[MACE-MPA-0 (machine-learned potential)] ZrSeTe [P21/m] (remark: doubtful: it includes the strain energy of another functional's geometry): formation energy per atom = -1.12 eV atom⁻¹
[LDA] ordered SnNi2Se0.5S2.5 [Cm, no. 8] (remark: doubtful: it includes the strain energy of another functional's geometry): formation energy per atom = -0.53 eV atom⁻¹
[SG4] InAl4N2P3 [R3m] (remark: doubtful: it includes the strain energy of another functional's geometry): formation energy per atom = -0.42 eV atom⁻¹
[r2SCAN] La2FeCoO6 [R-3]: formation energy per atom = -2.69 eV atom⁻¹
[HSE06] ordered Ga0.2Al0.8As0.4Sb0.6 [R3m, no. 160] (remark: doubtful: it includes the strain energy of another functional's geometry): formation energy per atom = -0.38 eV atom⁻¹
[BEEF-vdW] Fe-Pt-Zn compound FePt5Zn4 [P4/mmm, no. 123] (remark: doubtful: it includes the strain energy of another functional's geometry): formation energy per atom = -0.46 eV atom⁻¹
[LDA] Y-Sc-Ni-Zn compound YScNi2Zn [Imm2, no. 44] (remark: doubtful: it includes the strain energy of another functional's geometry): formation energy per atom = -0.47 eV atom⁻¹
[r2SCAN] Zr2Mo2SiGe [P21/m]: formation energy per atom = -0.71 eV atom⁻¹
[SCAN] Li8TeSe3O16 [P2, no. 3]: formation energy per atom = -1.55 eV atom⁻¹
[r2SCAN] V-Cr-Fe compound VCr3Fe5 [Imm2, no. 44] (remark: doubtful): formation energy per atom = 0.18 eV atom⁻¹
[RPA@PBEsol] Co-Pt-Al compound Co3PtAl4 [Im-3m, no. 229] (remark: doubtful: it includes the strain energy of another functional's geometry): formation energy per atom = -0.58 eV atom⁻¹
[r2SCAN] InZr4GeN2 [P-6m2, no. 187]: formation energy per atom = -1.25 eV atom⁻¹
[PBEsol] ordered MgS0.75Te0.125Se0.125 [I-42m, no. 121]: formation energy per atom = -1.29 eV atom⁻¹
[HSE06] Mn-Pd-Zn compound MnPd4Zn3 [Pmmm, no. 47]: formation energy per atom = -0.72 eV atom⁻¹
[mBEEF] hafnium platinum germanide (HfPtGe) [Pnma, no. 62] (remark: doubtful: it includes the strain energy of another functional's geometry): formation energy per atom = -1.02 eV atom⁻¹
[HSE06] Y3Ge2Si2 [C2/m] (remark: doubtful: it includes the strain energy of another functional's geometry): formation energy per atom = -0.83 eV atom⁻¹
[WC] SrBiAsS6 [P312]: formation energy per atom = -0.33 eV atom⁻¹
[AM05] Ge3C [Imm2] (remark: doubtful: it includes the strain energy of another functional's geometry): formation energy per atom = 0.67 eV atom⁻¹
[LDA] Ag-Au-Sn compound AgAuSn8 [C222, no. 21] (remark: doubtful: it includes the strain energy of another functional's geometry): formation energy per atom = -0.05 eV atom⁻¹
[optB88-vdW] AuAgCs2Br2Cl4 [Fmmm, no. 69]: formation energy per atom = -1.48 eV atom⁻¹
[PBEsol] ordered ScHf1.5Zr0.5Al3 [Imm2, no. 44]: formation energy per atom = -0.40 eV atom⁻¹
[r2SCAN] ZnRuLaSr3O8 [Amm2, no. 38]: formation energy per atom = -2.62 eV atom⁻¹
[mBEEF] Ca-La compound CaLa [P4/nmm, no. 129] (remark: doubtful: it includes the strain energy of another functional's geometry): formation energy per atom = 0.03 eV atom⁻¹
[PET-MAD-S 1.6 (machine-learned potential)] La-Ru-Cu compound La3Ru2Cu4 [C2/m, no. 12]: formation energy per atom = -0.11 eV atom⁻¹
[PBEsol] Ba-Zn-Ag-Al compound Ba4ZnAg2Al [Pmm2, no. 25]: formation energy per atom = -0.17 eV atom⁻¹
[rev-vdW-DF2] ordered PdSe0.25S1.75 [P3m1, no. 156] (remark: doubtful: it includes the strain energy of another functional's geometry): formation energy per atom = -0.34 eV atom⁻¹
[SevenNet-l3i5 (machine-learned potential)] yttrium zirconium nitride (YZr2N3) [I4/mmm, no. 139]: formation energy per atom = -1.68 eV atom⁻¹
[r²SCAN+rVV10] PtSiS3 [C2/m]: formation energy per atom = -0.69 eV atom⁻¹
[PBEsol] Sc-Ru-Bi compound Sc2RuBi [P4/mmm, no. 123]: formation energy per atom = -0.56 eV atom⁻¹
[HSE06] ordered Sn0.5Ge0.5Te [R3m, no. 160] (remark: doubtful: it includes the strain energy of another functional's geometry): formation energy per atom = -0.12 eV atom⁻¹
[PBEsol] Mg-Pd-Au-Bi compound Mg2Pd4AuBi [R-3m, no. 166]: formation energy per atom = -0.48 eV atom⁻¹
[MACE-MPA-0 (machine-learned potential)] Ir4As4Te3Se [R3]: formation energy per atom = -0.44 eV atom⁻¹